Calculated properties

* F at a subsurface interstitial site of FM Co(0001), most stable subsurface site at depths of 2.15 to 4.3 Å, 2.1 F per nm²: rev-vdW-DF2 F height above the topmost atoms of the clean surface -3.08 Å, nearest-neighbor F–Co distance 1.87 Å, Bader net atomic charge Q(F) -0.71 e, slab magnetic moment change 1.4 Bohr magnetons